{"formula": "reaction in which OH⁻, accompanied by N(CH₃)₄⁺, splits the Si–N bond of the silicon nitride model fragment Si(NH₂)F₂-N(SiH₃)₂ in an aqueous medium", "case": "microsolvated by 3 additional H2O, c(preassociated etchant) = 1 mol/L, associative path", "xc": "ωB97M-V/SMD//B3LYP-D4", "remark": "this method missed its lab check", "E_elec(RC) rel. to isolated reactants [kJ/mol]": -33.3, "relative electronic energy of TS1 (Si–O formation and H transfer, separated reactants set to zero) [kJ/mol]": -26.8, "first-intermediate (adduct) electronic energy relative to the free reactants [kJ/mol]": -140.5, "electronic energy of the second transition state relative to the separated reactants (Si-O forms and 2 H transfers) [kJ/mol]": -72.3, "ΔEel(separated reactants → adduct IM2) [kJ/mol]": -148.1, "ΔE(TS3, H transfer) relative to isolated reactants [kJ/mol]": -86.4}
{"formula": "the second intermediate in the aqueous cleavage of the Si-N bond of Si(NH2)(OH)2-N(SiH3)2 (a cluster model of silicon nitride) by H2F3⁻", "case": "3 further explicit waters, etchant at 1 mol/L, associative path; at this point: adduct", "xc": "ωB97M-V/SMD//B3LYP-D4", "Si-N WBO (bond to leaving group)": 0.58, "IAO charge on the central Si atom [e]": 1.84, "IAO atomic charge on the departing N atom [e]": -1.33}
{"formula": "non-crystalline InGaZnO₄", "case": "reaction Ga-O + H2O → Ga-OH + H-O of one molecule with one Ga-O bond, at a representative 1.84 Å Ga–O bond, with the attacked Ga coordinated by 4 O, and the leaving O by 2 Ga and 1 Zn at 115° and 122° to that bond", "xc": "transition-state theory on r²SCAN+rVV10", "remark": "not checked against measurements; a learned potential made the glass; other bonds change too; may be several orders of magnitude too high; the search is unsure in glasses with a metal; the attacked bond doesn't fully break; a higher saddle may lie on the way; no tunnelling or back reaction", "reaction rate per bond at 25 °C in equilibrium with a gas reservoir at 1 bar (log10 of the value in s⁻¹)": -20.6}
{"formula": "(110)-oriented MgF₂ surface", "case": "reaction Mg(THF)* + THF(g) → Mg(THF)2* at a top Mg atom (originally bonded to 5 F), A = 1.58 nm² per surface cell", "xc": "HSE06-D3(BJ)//r²SCAN+rVV10", "remark": "not checked against measurements; a state may be metastable", "ligand uptake energy (negative = exothermic) [eV]": 0.30}
{"formula": "amorphous SiO₂ slab bearing 4.1 OH per square nanometer of surface", "case": "band of the symmetric C-H stretch of CH2 bonded to C and N (one mode per cell) at the reacting site after the step O-H* + (O)2Hf(NEtMe)2* → (O)3Hf(NEtMe)* + HNEtMe (earlier: Hf(NEtMe)4 binds at O-H and loses NEtMe as HNEtMe, then the grafted group loses NEtMe as HNEtMe to another O-H), A_cell = 1.5 nm²", "xc": "rev-vdW-DF2", "remark": "such values missed their lab check in r2SCAN+rVV10; one small patch, and a learned potential made the glass; the product may have lower forms", "harmonic frequency [cm^-1]": 2884}
{"formula": "amorphous In-Zn oxide (In:Zn = 2:1)", "case": "In atom (with a share of the trapped electrons; neighbours O at 2.13, 2.17, 2.19 and 2.33 Å; nearest metal In at 2.98 Å; 3.35 Å from the defect) at interstitial H (charge -1; as a hydroxyl; nearest metals In at 2.4 Å, In at 2.5 Å, Zn at 2.6 Å, In at 2.7 Å and In at 2.8 Å)", "xc": "HSE06 on r²SCAN geometries", "remark": "such values missed their lab check, which had only other elements; a learned potential made the glass; it may ionize in a larger cell; metals trap two of the electrons, and in HSE06 such forms are almost never as stable as charge +1; includes a lasting rearrangement of the glass", "¹¹⁵In quadrupole coupling C_Q (eQV_zz/h) [MHz]": -165, "EFG tensor asymmetry": 0.74}
{"formula": "unpassivated β-Ga₂O₃ (010) surface", "case": "etch step PF3(g) → F (on 2 Ga) + PF2 (on 1 Ga and 1 O), with the surface's Ga-O parted (PF3 breaking its P-F bond), 1.37 nm² slab model", "xc": "HSE06-D3(BJ)//r²SCAN+rVV10", "remark": "not checked against measurements; the path starts from an adduct; the saddle covers only a later part of the step; the surface is metastable, as it has a lower form", "forward barrier from the adsorbed state [eV]": 0.17, "barrier height relative to the separated reactants [eV]": -0.99}
{"formula": "fluorinated monoclinic HfO2(-111), with 18.3 F per nm², after adding 6.1 HF per nm²", "case": "one impact of a neutral 25 eV Ar atom, normal impact, in-plane distance from the aim point 1.12 Å for H (depth 2.2 Å) and 0.58 Å for O (depth 2.9 Å), sample at 0 K, depths referenced to the topmost host atom, negative outward", "xc": "r²SCAN molecular dynamics", "remark": "one trajectory, not a mean", "projectile depth d(t = 36.7 fs) [Å]": 0.40, "projectile depth d(t = 42.7 fs) [Å]": 1.02, "projectile depth d(t = 48.3 fs) [Å]": 1.52, "projectile depth d(t = 81.4 fs) [Å]": 2.49, "projectile depth d(t = 158.7 fs) [Å]": 2.20, "projectile depth d(t = 224.4 fs) [Å]": 0.80}
{"formula": "B atom adsorbed on Rh(211) at a B precoverage of 10.3 nm⁻²", "case": "lateral cell area: 1.07 nm²", "xc": "optB88-vdW//rev-vdW-DF2", "remark": "the same calculation in rev-vdW-DF2 missed its lab check on clean surfaces", "formation energy ΔEf with respect to gaseous BH₃ and H₂ [eV]": -1.10, "coverage-induced change in adsorption energy from the clean surface (positive if weaker) [eV]": 0.81}
{"formula": "M-phase (P21/c) Hf₀.₅Zr₀.₅O₂ (001) film with 6 layers of metal ions and vacuum on both sides", "case": "layer-ordered Hf/Zr, (2×1) surface cell, no adsorbates, 1 Ba on Hf sites with 1 O vacancy per 53 Å² cell, dopants in the first cation layer on the face with the lower pre-doping vacuum level", "xc": "one-shot HSE06 on r²SCAN+rVV10 orbitals and geometries", "remark": "the same calculation in r2SCAN+rVV10 missed its lab check; includes a lasting rearrangement of the host", "ΔE_seg(Ba) relative to the central layer, negative favors segregation [eV per Ba]": -3.353}
{"formula": "CuCl(110)", "case": "top Cu atom (originally bonded to 3 Cl) carrying 1 Me2amd (the surface has 1 Cl fewer; Me2amd = N,N'-dimethylacetamidinate), 1.60 nm² cell", "xc": "r²SCAN+rVV10", "remark": "the whole slab distorted, so it may not be the real surface", "Cu Bader charge [e]": 0.56, "total ligand charge from Bader analysis [e]": -0.40, "distance the Cu atom is displaced outwards [Å]": -0.02, "length of the shortest bond between Cu and a surface atom [Å]": 2.16, "residual coordination number of the Cu atom to the surface": 1}
{"formula": "amorphous C₉₆H₅₄ (a-C:H, [H] = 36 at.%)", "case": "reaction C-C + HBr → C-Br + H-C of one molecule with one C-C bond, for a typical C–C bond of 1.58 Å, with 2 H and 2 C neighbors on the attacked atom and 1 H and 3 C on the leaving atom, whose other bonds make angles of 101°, 106° and 113° with this bond", "xc": "PBE0-D3(BJ) on r²SCAN+rVV10 geometries", "remark": "the glass is a bond-switching model; the highest of 2 saddles", "calculated Eg(Γ) at the transition state [eV]": 2.76}
{"formula": "fluorine-terminated rutile SnO₂(110) at 9.3 F nm⁻²", "case": "reaction Sn(OiPr)* + 3 F* → Sn vacancy + SnF3(OiPr)(g) at a top Sn atom (originally bonded to 5 O and 1 F), A = 1.29 nm² per surface cell", "xc": "rev-vdW-DF2//r²SCAN+rVV10", "remark": "not checked against measurements; a state may be metastable; sensitive to the slab's thickness", "desorption energy of the volatile etch product [eV]": 4.71}
{"formula": "NH₃* → NH₂* + H* on Ir(111) with 2.5 Me-amd per nm²", "case": "1.61 nm² cell, Me-amd: N,N'-dimethylacetamidinate", "xc": "harmonic transition-state theory on rev-vdW-DF2", "remark": "this method missed its lab check on clean surfaces' barriers", "log10(k1/s⁻¹), forward step, T = 200 °C": 3.8, "log10(k1/s⁻¹), forward step, T = 300 °C": 5.5, "log10(k1/s⁻¹), forward step, T = 400 °C": 6.6, "log₁₀(k_−1/s⁻¹), reverse step, per site with θ = 1 for each reacting adsorbate, T = 300 °C": 6.1}
{"formula": "a single Y adatom on Fe(100)", "xc": "transition-state theory on r²SCAN+rVV10 with RPBE's prefactor", "remark": "this method missed its lab check on barriers; the prefactor is assumed, and may be tenfold off", "rate per path of the adatom exchange mechanism with a surface-layer atom at 25 °C [s⁻¹]": 0.0093, "rate per path of the adatom exchange mechanism with a surface-layer atom at 100 °C [s⁻¹]": 7.1, "rate per path of the adatom exchange mechanism with a surface-layer atom at 250 °C [s⁻¹]": 14000, "rate per path of the adatom exchange mechanism with a surface-layer atom at 400 °C [s⁻¹]": 910000}
{"formula": "TaAl₃ (tantalum trialuminide)", "sg": "I4/mmm", "case": "D0₂₂, shear (001)/[010], all other stress components relaxed", "xc": "r²SCAN", "remark": "past the first instability in r2SCAN", "Ta-Al bond length (most elongated bond of this type) under a shear strain of 24.5% [Å]": 3.414, "Ta-Al bond length (most elongated bond of this type) under a shear strain of 28% [Å]": 3.514, "Ta-Al bond length (most elongated bond of this type) under a shear strain of 30% [Å]": 3.574, "Ta-Al bond length (most elongated bond of this type) under a shear strain of 31.5% [Å]": 3.618, "Ta-Al bond length (most elongated bond of this type) under a shear strain of 33.2% [Å]": 3.674}
{"formula": "2H-aluminum nitride", "case": "interstitial N (Nᵢ), net spin moment: 1 μB for charge +2, 2 μB for charge +1", "xc": "DD-r²SCAN", "remark": "such values missed their lab check", "emission bandwidth at 0 K for electron capture by a center of charge +2 [eV]": 0.63}
{"formula": "amorphous Ga-Zn oxide (Ga:Zn = 1:1)", "case": "O atom (bonded to 3 Ga; to 2 Ga and 1 Zn without the defect; 1.54 Å from the defect) at an O vacancy (charge +2; the missing O was bonded to 2 Ga and 1 Zn; nearest metals Ga at 1.7 Å, Ga at 2.0 Å, Zn at 2.3 Å, Ga at 2.6 Å and Ga at 2.7 Å)", "xc": "r²SCAN", "remark": "such values missed their lab check; a learned potential made the glass", "¹⁷O C_Q [MHz]": 5.27, "EFG tensor asymmetry": 0.06}
{"formula": "Al₂O₃(11̄02) (α phase) with a hydroxylated surface of 4.1 terminal and 4.1 bridging OH per square nanometre", "case": "etch step *Al + *OH + HF(g) + HF(g) → *Al-F + HF(g) + H2O(g) (HF turning OH into H2O, with a second HF as the proton's relay), 1.22 nm² slab model", "xc": "r²SCAN+rVV10", "new Al-F bond length in the product [Å]": 1.73}
{"formula": "amorphous In-Ga oxide (In:Ga = 1:5)", "case": "Ga atom (bonded to 4 O; 3.91 Å from the defect) at interstitial H (charge +1; as a hydroxyl; nearest metals Ga at 2.2 Å, Ga at 2.5 Å, In at 2.6 Å, Ga at 2.8 Å and Ga at 3.0 Å)", "xc": "LAK on r²SCAN geometries", "remark": "such values missed their lab check; a learned potential made the glass", "⁷¹Ga quadrupole coupling C_Q (eQV_zz/h) [MHz]": -22.1}
{"formula": "WC (tungsten carbide)", "sg": "P6̄m2", "case": "randomly placed Ta atoms on W sites, concentration 6% on the tungsten sublattice, 2.9 per 100 sites overall", "xc": "GGA-PBEsol", "shortest Ta–Ta distance [Å]": 4.06, "minimum Ta–W nearest-neighbor distance [Å]": 2.83, "minimum Ta–C nearest-neighbor distance [Å]": 2.20, "shortest W–W distance [Å]": 2.82, "minimum W–C nearest-neighbor distance [Å]": 2.17, "shortest C–C distance [Å]": 2.78}
{"formula": "HfZrO4", "sg": "Pc", "case": "interstitial O, net spin 1 μB at charge -1 and 0 μB at charge -2", "xc": "HISS + one-dimensional multiphonon theory with HSE06 coupling", "remark": "one charge is never the lowest (negative U); the host also self-traps holes; from an extrapolated curve; near or past the s-wave limit, so it only shows fast capture; depends on where the coupling is taken; such values missed their lab check badly, and real capture can be far faster", "direct non-radiative multiphonon capture cross-section for holes at 300 K, defect initially in charge state -2 [cm²]": 2.4e-14}
{"formula": "a-InGaZnO (In:Ga:Zn = 2:3:1)", "case": "In atom (neighbours O at 2.18, 2.21, 2.23, 2.29 and 2.43 Å; H at 1.72 Å; nearest metal Ga at 3.04 Å; 1.72 Å from the defect) at interstitial H (charge -1; as H on metal; nearest metals In at 1.7 Å, In at 3.0 Å, Ga at 3.1 Å, Ga at 3.3 Å and Ga at 3.6 Å)", "xc": "r²SCAN", "remark": "not checked against measurements; a learned potential made the glass; usually not the lowest form at this charge; without the cell's charged background, about 0.2 eV higher per unit of positive charge; with the core hole its sign may differ", "initial-state indium 1s core-electron binding energy minus its mean value in the film without defects [eV]": -0.10, "initial-state In 1s core-level shift (CLS) from the same atom's binding energy in the pristine structure [eV]": -0.72}
{"formula": "reaction OH* → H* + O* on Si/Ti-terminated C54-TiSi2(131) (axes a < b < c)", "xc": "harmonic transition-state theory on optB88-vdW//rev-vdW-DF2", "remark": "the same calculation in rev-vdW-DF2 missed its lab check on barriers; the surface itself rearranges", "log10(k1/s⁻¹), forward step, T = 200 °C": 4.3, "log10(k1/s⁻¹), forward step, T = 300 °C": 5.6, "log10(k1/s⁻¹), forward step, T = 400 °C": 6.5, "log₁₀(k_−1/s⁻¹), reverse step, per site with θ = 1 for each reacting adsorbate, T = 300 °C": 0.7}
{"formula": "4H-silicon carbide", "case": "Pd on the Si site (Pd(Si)), 4H polytype, charge -1, spin 3/2, on the hexagonal site of Si, about C3v symmetry, nucleus: C with 4 Si at 1.88 to 1.89 Å, 4.77 Å from the atom with the most spin, mean of 3 alike", "xc": "HSE", "principal ¹³C hyperfine coupling constant of smallest magnitude [MHz]": 4.37, "intermediate-magnitude principal value of the ¹³C hyperfine tensor [MHz]": 4.45, "principal ¹³C hyperfine coupling constant of largest magnitude [MHz]": 7.22, "core spin-polarisation contribution to the ¹³C Fermi contact term [MHz]": -0.80}
{"formula": "O interstitial defect in the vicinity of the monoclinic HfO₂(001)/a-SiO₂ interface", "case": "2.1 Å into the monoclinic HfO2 from interface 1, bonded to 1 O at charge +2, bonded to 1 Hf + 2 Si at charge -2, Fermi level at the VBM of monoclinic HfO2, against O2 molecules", "xc": "HSE", "remark": "one site in one model; includes a wider rearrangement of the stack; the defect moves or rebonds away from this site; not converged with the cell's size; not checked against measurements", "ΔHf (q = 0) [eV]": 0.66, "ΔHf (q = -2) [eV]": 5.36}
{"formula": "wurtzite gallium(III) nitride", "sg": "P6₃mc", "case": "O–vacancy complex (O(N)–V(N)), net spin moment: 1 μB for charge +1, 0 μB for charge 0", "xc": "r²SCAN", "remark": "such values missed their lab check", "E(q = +1, Req of q = 0) − E(q = +1, Req of q = +1) [eV]": 0.73, "Huang–Rhys factor in charge state +1, starting from the geometry of charge state 0": 26, "effective phonon energy ħΩ in charge state +1, along the +1/0 configuration coordinate [meV]": 24, "E(q = 0, Req of q = +1) − E(q = 0, Req of q = 0) [eV]": 0.66, "Huang–Rhys factor in charge state 0, starting from the geometry of charge state +1": 21, "effective phonon energy ħΩ in charge state 0, along the +1/0 configuration coordinate [meV]": 26}
{"formula": "ScAl₇N₈", "sg": "Cm", "case": "Li on the Sc site (Li(Sc)), ordered alloy", "xc": "DD-RSH-CAM", "remark": "a further charge may be stable", "lowest thermodynamically stable charge state [e]": -2}
{"formula": "one adsorbed titanium atom at a step with a triangular microfacet (B type) on the (0001) surface of ruthenium", "xc": "transition-state theory on PBEsol", "remark": "the same calculation in r2SCAN+rVV10 missed its lab check on barriers; the prefactor is assumed, and may be tenfold off", "single-path rate of adatom descent at the step via atomic exchange at 25 °C [s⁻¹]": 15, "single-path rate of adatom descent at the step via atomic exchange at 100 °C [s⁻¹]": 2900, "single-path rate of adatom descent at the step via atomic exchange at 250 °C [s⁻¹]": 1.2e+06, "single-path rate of adatom descent at the step via atomic exchange at 400 °C [s⁻¹]": 3.4e+07}
{"formula": "clean silicon (001) 2×1 surface under an equibiaxial in-plane strain of +1.5%", "case": "neutral S atom on Si's site, lateral cell area of 2.44 nm²", "xc": "r²SCAN+rVV10", "remark": "includes a rearrangement of the surface; its electronic state is in doubt; the reference's carrier lies at the surface, so it depends on that one's depth", "mean S–host bond length in the third atomic layer (between the dimer rows) [Å]": 2.37}
{"formula": "the reaction MoCl5* → MoCl4* + Cl* on Mo(110) precovered with 14.3 Al per nm²", "case": "1.12 nm² cell", "xc": "harmonic transition-state theory on rev-vdW-DF2", "remark": "this method missed its lab check on clean surfaces' barriers; may be too fast, as any rise to the separated fragments isn't counted", "base-10 logarithm of the reactive sticking coefficient at 300 °C": 0.0}
{"formula": "amorphous Ga-Zn mixed oxide with a molar Ga-to-Zn ratio of 2:1", "case": "Ga atom (bonded to 4 O; to 5 O without the defect; 2.25 Å from the defect) at an O vacancy (charge +2; the missing O was bonded to 3 Ga; nearest metals Ga at 2.3 Å, Ga at 2.4 Å, Ga at 2.7 Å, Zn at 2.9 Å and Ga at 3.1 Å)", "xc": "LAK on r²SCAN geometries", "remark": "such values missed their lab check; a learned potential made the glass; includes a lasting rearrangement of the glass", "⁷¹Ga quadrupole coupling C_Q (eQV_zz/h) [MHz]": -20.8}